First-principles data

Na<sub>2</sub>Ni(SeO<sub>4</sub>)<sub>2</sub>·2H<sub>2</sub>O (P-1, No. 2), (01-2) surface, H-terminated, with H, 2 O and Na beneath
functional: r²SCAN+U
filled surface states above valence top: 0.21 eV
tensile surface stress averaged over directions: 0.4 N/m

FeIn(BO<sub>3</sub>)<sub>2</sub> (R-3, No. 148), (2-1-16) surface, O-terminated, with B, O, O, O, FeIn and O beneath
functional: r²SCAN+U
filled surface states above valence top: 0.32 eV
tensile surface stress averaged over directions: 0.7 N/m

LuWO4Cl (P-1), (010) surface, ending in Cl over O
functional: DFT-r2SCAN
filled surface states above valence top: 0.14 eV
tensile surface stress averaged over directions: 0.4 N/m

alpha-cristobalite SiO<sub>2</sub>, (001) surface, O-terminated, with Si beneath
functional: DFT-r2SCAN
filled surface states above valence top: 1.58 eV
empty surface states below conduction bottom: 0.27 eV
tensile surface stress averaged over directions: -0.4 N/m

Cu2CoB2O6 (P21/c), (10-2) surface, ending in O over O and Cu2CoBO2
functional: r²SCAN+U
filled surface states above valence top: 0.51 eV
tensile surface stress averaged over directions: 1.0 N/m

SrZnF<sub>4</sub> (I4<sub>1</sub>/a, No. 88), (101) surface, F-terminated, with Zn beneath
functional: DFT-r2SCAN
filled surface states above valence top: 0.77 eV
tensile surface stress averaged over directions: 0.3 N/m

C7H3NO4Pb (P21/c), (011) surface, ending in H (out of C2O2H3) over H (out of ONH), C, half a plane of C, PbO, ON (out of ONH), Pb, C2O2H2 (out of C2O2H3) and OH
functional: r²SCAN+rVV10
filled surface states above valence top: 0.29 eV
tensile surface stress averaged over directions: 0.1 N/m

dolomite-type SrSn(BO<sub>3</sub>)<sub>2</sub> (R-3, No. 148), (0001) surface, terminated by a half-occupied layer of Sr, with BO<sub>3</sub> beneath
functional: DFT-r2SCAN
filled surface states above valence top: 0.39 eV
tensile surface stress averaged over directions: -1.7 N/m

Cr2(CN2)3 (R-3c), (10-11) surface, ending in N over CN
functional: DFT-r2SCAN
filled surface states above valence top: 0.76 eV
empty surface states below conduction bottom: 0.27 eV
tensile surface stress averaged over directions: -0.2 N/m

Bi<sub>3</sub>TaO<sub>7</sub> (C222<sub>1</sub>, No. 20), (010) surface, terminated by O (out of 4 O), with 2 Bi, 3 O (out of 4 O) and 2 O beneath
functional: DFT-r2SCAN
filled surface states above valence top: 0.18 eV
empty surface states below conduction bottom: 0.43 eV
tensile surface stress averaged over directions: 0.3 N/m

ordered Mg<sub>0.75</sub>Zn<sub>0.25</sub>O (Cmmm, No. 65), (241) surface, Mg<sub>3</sub>ZnO<sub>4</sub>-terminated, with Mg<sub>3</sub>ZnO<sub>4</sub> beneath
functional: DFT-r2SCAN
filled surface states above valence top: 0.92 eV
empty surface states below conduction bottom: 1.25 eV
tensile surface stress averaged over directions: 1.4 N/m

YSnF<sub>7</sub> (P2<sub>1</sub>/c, No. 14), (100) surface, F-terminated, with F beneath
functional: DFT-r2SCAN
filled surface states above valence top: 0.58 eV
tensile surface stress averaged over directions: 1.1 N/m

Pb<sub>2</sub>ZrTiO<sub>6</sub> (Cm, No. 8), (010) surface, terminated by a half-occupied layer of O, with Pb<sub>2</sub>ZrTiO<sub>2</sub> beneath
functional: DFT-r2SCAN
filled surface states above valence top: 0.41 eV
tensile surface stress averaged over directions: 2.1 N/m

SrRuO<sub>4</sub> (I4<sub>1</sub>/a, No. 88), (101) surface, O-terminated, with O, Ru and O beneath
functional: DFT-r2SCAN
filled surface states above valence top: 0.52 eV
tensile surface stress averaged over directions: 0.9 N/m

C8H10Cl2MnN4O2(010) slab (C2/c), top layer 2 Cl, then 4 H (out of C2H4N2), 2 H, 2 O (out of MnC2H2O2), MnC2H2 (out of MnC2H2O2), C2N2 (out of C2H4N2) and 2 C
functional: r²SCAN+rVV10
filled surface states above valence top: 0.67 eV
tensile surface stress averaged over directions: 0.1 N/m

BaSi2O2N2 (Pbcn), (010) surface, ending in N over Si
functional: DFT-r2SCAN
filled surface states above valence top: 0.11 eV
tensile surface stress averaged over directions: 0.5 N/m

Na<sub>2</sub>BeGeO<sub>4</sub> (P2<sub>1</sub>/c, No. 14), (102) surface, NaO-terminated, with Na beneath
functional: DFT-r2SCAN
filled surface states above valence top: 0.54 eV
tensile surface stress averaged over directions: 0.7 N/m

LaBO<sub>3</sub> (Pnma, No. 62), (001) surface, O-terminated, with La beneath
functional: DFT-r2SCAN
filled surface states above valence top: 0.21 eV
tensile surface stress averaged over directions: 0.8 N/m

Sc2GeO5 (C2/c), (001) surface, ending in half a plane of Sc over O, O, 2 O, Sc, GeO, GeO, Sc, 2 O, O, O and 2 Sc
functional: DFT-r2SCAN
filled surface states above valence top: 0.47 eV
empty surface states below conduction bottom: 0.51 eV
tensile surface stress averaged over directions: -0.2 N/m

orthorhombic perovskite LaGaO<sub>3</sub>, (100) surface, O-terminated, with LaGaO beneath
functional: DFT-r2SCAN
filled surface states above valence top: 0.28 eV
empty surface states below conduction bottom: 0.81 eV
tensile surface stress averaged over directions: 1.5 N/m

Na<sub>2</sub>SnO<sub>3</sub> (C2/c, No. 15), (13-3) surface, O-terminated, with Na<sub>2</sub>SnO beneath
functional: DFT-r2SCAN
filled surface states above valence top: 0.39 eV
empty surface states below conduction bottom: 0.19 eV
tensile surface stress averaged over directions: 1.4 N/m

K<sub>2</sub>Cu<sub>3</sub>(SeO<sub>3</sub>)<sub>4</sub> (P-1, No. 2), (001) surface, Se-terminated, with 2 O beneath
functional: DFT-r2SCAN
filled surface states above valence top: 0.15 eV
tensile surface stress averaged over directions: -0.1 N/m

PdAs<sub>2</sub>O<sub>6</sub> (P-31m, No. 162), (10-10) surface, terminated by 2 O, with As beneath
functional: DFT-r2SCAN
filled surface states above valence top: 0.74 eV
empty surface states below conduction bottom: 0.19 eV
tensile surface stress averaged over directions: 1.7 N/m

Ca<sub>2</sub>FeN<sub>2</sub> (C2/m, No. 12), (001) surface, Ca-terminated, with N beneath
functional: DFT-r2SCAN
filled surface states above valence top: 0.17 eV
empty surface states below conduction bottom: 0.24 eV
tensile surface stress averaged over directions: 1.5 N/m